Simulation summary

Crystal & Case & Method & Remark & Result \\
\hline
decomposition of surface-bound SiH₂Cl₂ to surface-bound SiH₂Cl and chlorine adatom on Mo(110) & - & RPBE//rev-vdW-DF2 & not checked against measurements & reaction energy (each species adsorbed separately) -0.88 eV \\
Ru(0001) with 1.0 Br/nm² on the terrace & etch step *Ru + *Br → RuBr(g) (the Ru is an adatom, and takes Br from the terrace), lateral cell area of 1.01 nm² & rev-vdW-DF2//r2SCAN+rVV10 & not checked against measurements & reaction energy (to the adsorbed product in its lowest form found) 0.21 eV \\
decomposition of surface-bound CH₂CHCHCHCHCH to surface-bound CH₂CHCHCCHCH and hydrogen adatom on Cu(111) & - & RPBE//rev-vdW-DF2 & not checked against measurements & reaction energy (each species adsorbed separately) 0.58 eV \\
reaction Ni(CH₃CH(CH₃)NCHCHNC(CH₃)CH₃)* → Ni* + CH₃CH(CH₃)NCHCHNC(CH₃)CH₃* on Al/Ni-terminated NiAl(110) & - & RPBE//rev-vdW-DF2 & this method puts whole depositions too far uphill & reaction energy (each species adsorbed separately) 0.66 eV \\
the reaction MoO2Cl* → MoOCl* + O* on Si-terminated Mo3Si(110) & - & RPBE//rev-vdW-DF2 & this method puts whole depositions too far uphill & reaction energy (each species adsorbed separately) 0.18 eV \\
Ta(NH₃)Br*-to-Ta(HBr)(NH₂)* step on an ε-TaN(10-11) slab terminated by N atoms & - & RPBE//rev-vdW-DF2 & this method puts whole depositions too far uphill & reaction energy (each species adsorbed separately) 1.61 eV \\
bare Pt(111) surface & reaction HfCl4 → HfCl3* + Cl* at a full inhibitor layer of (dimethylamino)trimethylsilane (bound by SiMe3(NMe2) → SiC5H14N* + ½ H2; 1.8 per nm²), lateral cell area: 1.67 nm² & r2SCAN+rVV10 & not checked against measurements; the inhibitors move aside, over an unknown barrier & reaction energy (from the separated reactants to the adsorbed products) -1.33 eV \\
hydroxylated m-ZrO₂(-111) surface (4.5 bridging OH/nm²) & reaction Hf(OtBu)4 → Hf(OtBu)3* + OtBu* (Hf(OtBu)4 = tetrakis(tert-butoxo)hafnium), lateral cell area: 1.33 nm² & optB88-vdW//r2SCAN+rVV10 & not checked against measurements & reaction energy (from the separated reactants to the adsorbed products) -2.05 eV \\
otherwise clean Si(001) surface in its 2×1 reconstruction under −3.0% in-plane strain & reaction SiH2* → SiH* + H* (decomposition of an adsorbed fragment; the group's H moves to a surface Si atom that is two bonds from its site) bridging the two atoms of one dimer (Si and Si), 2.22 nm² slab cell & r2SCAN+rVV10 & not checked against measurements & reaction energy (to the product, at the best site found) 0.05 eV \\
the reaction CCCC* → 2 C2* on Al-terminated γ-TiAl(110) & - & r2SCAN+rVV10//rev-vdW-DF2 & not checked against measurements; the slab's lower magnetic state isn't used & reaction energy (each species adsorbed separately) 0.19 eV \\
a-SiOCN (11 at.% H, Si₄₀O₄₀N₁₈C₁₀H₁₄ supercell) & reaction Si-N + HCl → Si-Cl + H-N of one molecule with one Si-N bond, single representative site, d(Si–N) = 1.81 Å, attacked Si coordination: 2 O + 2 N, leaving N coordination: 3 Si, ∠Si–N–Si = 106° and 127° to the breaking bond & rev-vdW-DF2 on r2SCAN+rVV10 geometries & the same calculation in r2SCAN+rVV10 missed its lab check on reaction energies; the glass is a bond-switching model & reaction energy (from the free gas and the empty glass, negative if favourable) 0.90 eV \\
β-Si₃N₄(0001) with 6.0 × 10¹⁴ cm⁻² OH and 6.0 × 10¹⁴ cm⁻² NH & reaction Ru(tmm)(CO)3 → Ru(tmm)(CO)2* + CO (Ru(tmm)(CO)3 = tricarbonyl(trimethylenemethane)ruthenium), lateral cell area: 1.50 nm² & optB88-vdW//r2SCAN+rVV10 & not checked against measurements; the slab has a lower form & reaction energy (from the separated reactants to the adsorbed products) 0.46 eV; reaction energy (from the separated reactants to the separated products) 0.71 eV; desorption energy of the gaseous product 0.26 eV \\
Langmuir–Hinshelwood step H₂O* + I* → HI* + OH* on the Si-terminated (10-11) plane of hexagonal-phase MoSi₂ & - & r2SCAN+rVV10//rev-vdW-DF2 & not checked against measurements; the surface itself rearranges & reaction energy (each species adsorbed separately) 0.57 eV \\
the reaction NHNH* → NHN* + H* on Rh(111) & - & rev-vdW-DF2 & not checked against measurements & reaction energy (each species adsorbed separately) -0.17 eV \\
reaction Ir(MeCp)(cod)* + O* → Ir(MeCp)* + cyclo[CH(O)CH2CH2CHCHCH2CH2CH]* on Ir(211) & cod: 1,5-cyclooctadiene & rev-vdW-DF2 & this method puts whole depositions too far uphill & reaction energy (each species adsorbed separately) -0.50 eV \\
amorphous HfO₂ with 6.7×10¹⁴ OH/cm² & reaction [C4H9O3P]H* + Hf(NEtMe)4 → [C4H9O3P]Hf(NEtMe)3* + HNEtMe (Hf(NEtMe)4 = tetrakis(ethylmethylamido)hafnium) at a full inhibitor layer of butylphosphonic acid (bound by BuPO3H2 + OH* → PC4H10O3* + H2O; 3.3 per nm²), less one molecule per cell,, lateral cell area: 1.19 nm² & optB88-vdW//r2SCAN+rVV10 & not checked against measurements; one patch of a glass that a learned potential made; other bonds change too & reaction energy (from the separated reactants to the adsorbed products) -1.40 eV \\
surface reaction SiN(ads) → N(ads) + Si(ads) on Al-terminated θ-CuAl₂(001) & - & rev-vdW-DF2 & not checked against measurements & reaction energy (each species adsorbed separately) -0.86 eV \\
surface reaction SiCl₂N(CH₃)₂(a) → N(CH₃)₂(a) + SiCl₂(a) over Ni-terminated Ni₂Si(100) (δ phase, axes b < a < c) & - & optB88-vdW//rev-vdW-DF2 & not checked against measurements & reaction energy (each species adsorbed separately) 0.43 eV \\
the reaction SiCl* → Cl* + Si* on Ni/Si-terminated NiSi(111) & - & rev-vdW-DF2 & not checked against measurements & reaction energy (each species adsorbed separately) -0.37 eV \\
amorphous Si2N2O & reaction Si-N + H2 → Si-H + H-N of one molecule with one Si-N bond, at one 1.88 Å bond picked for a low transition state and for a low product, with the attacked Si bonded to 4 N, and the leaving N to 3 Si at angles of 89° and 156° to the bond & rev-vdW-DF2 on r2SCAN+rVV10 geometries & the same calculation in r2SCAN+rVV10 missed its lab check on reaction energies; a learned potential made the glass & reaction energy (from the free gas and the empty glass, negative if favourable) -0.43 eV \\
vitreous SiO₂ & reaction Si-O + HCl → Si-Cl + H-O of one molecule with one Si-O bond, for one representative 1.62 Å Si–O bond, attacked Si coordinated by 4 O, leaving O by 2 Si, Si–O–Si angle 140° & r2SCAN+rVV10 & this method missed its lab check on reaction energies; a learned potential made the glass; the attacked bond doesn't fully break & reaction energy (from the free gas and the empty glass, negative if favourable) 1.16 eV \\
the reaction Ni(acac)2* → Ni(CH3C(O)CHC(CH2)O)(acac)* + H* on Ni(111) & acac: acetylacetonate & optB88-vdW//rev-vdW-DF2 & this method puts whole depositions too far uphill & reaction energy (each species adsorbed separately) -0.28 eV \\
bare W(110) surface & reaction [CH2O]* + HfCp2Me2 → Me* + [CH2O]Hf(C5H5)2Me* (HfCp2Me2 = bis(cyclopentadienyl)dimethylhafnium) at a full inhibitor layer of trimethoxy(propyl)silane (bound by Si(nPr)(OMe)3 → SiC5H13O2* + CH2O* + ½ H2; 2.0 per nm²), lateral cell area: 1.48 nm² & r2SCAN+rVV10 & not checked against measurements & reaction energy (from the separated reactants to the adsorbed products) 0.31 eV \\
reaction CH* → C* + H* on Si-terminated tetragonal WSi2(112) & - & RPBE//rev-vdW-DF2 & not checked against measurements; the surface itself rearranges & reaction energy (each species adsorbed separately) 0.80 eV \\
amorphous SrTiO3 & reaction Ti-O + H2O → Ti-OH + H-O of one molecule with one Ti-O bond, mean over 3 typical bonds & rev-vdW-DF2 on r2SCAN+rVV10 geometries & the same calculation in r2SCAN+rVV10 missed its lab check on reaction energies; a learned potential made the glass; the search is unsure in glasses with a metal; at some sites the attacked bond doesn't fully break & reaction energy (from the free gas and the empty glass, negative if favourable) -0.03 eV \\
bond scission of adsorbed CH₂C(C)CH₂ that gives CH₂CC* and CH₂* on the Al-terminated (100) surface of RuAl & - & r2SCAN+rVV10//rev-vdW-DF2 & not checked against measurements & reaction energy (each species adsorbed separately) 1.35 eV \\
the reaction CH3NCCH2* → CH2CNCH2* + H* on Si-terminated IrSi(011) (axes b < a < c) & - & RPBE//rev-vdW-DF2 & not checked against measurements & reaction energy (each species adsorbed separately) 0.90 eV \\
surface step CH₂CH(ads) → C₂H₂(ads) + H(ads) on CsCl-structured RuSi(110) with mixed Ru/Si termination & - & RPBE//rev-vdW-DF2 & not checked against measurements & reaction energy (each species adsorbed separately) 0.54 eV \\
otherwise clean Si(001)-2×1, with one C atom just under the site & reaction Cl* + H* → HCl(g) (recombinative desorption) at neighbouring atoms of two dimers in one row (Si-Cl and Si-H), 2.36 nm² cell & r2SCAN+rVV10 & not checked against measurements; a bare dimer is flat rather than buckled in some state; a state with two lone dangling bonds may have a lower, spin-polarized form & reaction energy (to the separated products) 3.15 eV; reaction energy (to the adsorbed products, before desorption) 2.85 eV; desorption energy of the gaseous product 0.30 eV \\
the reaction NH* + O* → OH* + N* on N/Ti-terminated TiN(100) & - & optB88-vdW//rev-vdW-DF2 & not checked against measurements & reaction energy (each species adsorbed separately) 1.12 eV \\
the reaction RhCl(CO)2* → Rh(CO)2* + Cl* on Al/Rh-terminated RhAl(110) & - & r2SCAN+rVV10//rev-vdW-DF2 & this method puts whole depositions too far uphill & reaction energy (each species adsorbed separately) -0.78 eV \\
breakdown of CCCCC already adsorbed on Al/Co-terminated CoAl(110) into CCC* and C2* & - & RPBE//rev-vdW-DF2 & not checked against measurements; the program warned about an electronic state & reaction energy (each species adsorbed separately) 0.06 eV \\